Computed values

| compound | space group | case | theory | nearest-neighbor distance averaged over all atoms [Å] | z_max − z_min of the slab's atomic positions [Å] | shortest nearest-neighbor distance [Å] |
|---|---|---|---|---|---|---|
| tetragonal PdZnIn4 (101) | P4/mmm, tetragonal | 7.4 Å thick | r²SCAN | 2.748 | 5.616 | 2.714 |